When one CH4 molecule on free-standing nanoporous graphene (a C10 unit of two fused rings removed, 8 edge atoms each passivated by one H) is calculated with rev-vdW-DF2 on r2SCAN+rVV10 geometries (remark: r2SCAN+rVV10 missed its lab check on the few such cases measured; partly strain, at r2SCAN+rVV10's lattice constant), the ΔE (free gas → permeation TS) is 0.36 eV and the energy barrier Eb for crossing the membrane from the physisorption well is 0.49 eV. When an individual Cl2 molecule on an unsupported, one-atom-thick h-BN membrane perforated by removing one six-atom ring, with each of the 6 rim atoms bonded to one hydrogen atom is calculated with r2SCAN+rVV10 (remark: r2SCAN+rVV10 missed its lab check on the few such cases measured; bonds of the sheet break open; the molecule pulls one of the sheet's atoms from its place; HCl comes free of the sheet; one such state, which may not be the lowest), the energy relative to the free gas (dissociated) is -2.66 eV.